Simulation summary

When a neutral native zinc interstitial (Zn_i) in ZnCdIn4O8 (F-43m) (supercell of 28 atoms) is calculated with LDA, the calculated largest gap near E_F is 0.692 eV and the calculated ε(lowest unoccupied) − ε(highest occupied) is 0.000 eV. We ran LDA on In8SeS5 (P2/m) and found that its average volume per atom is 24 A^3/atom.